First-principles data

* SnSe5 (tin selenide) (space group #12): r2SCAN+rVV10 elastic tensor component C44 34.1 GPa, elastic tensor component C55 11.3 GPa, elastic tensor component C66 9.5 GPa, elastic tensor component C15 0.4 GPa, elastic tensor component C25 -0.5 GPa, elastic tensor component C35 -14.3 GPa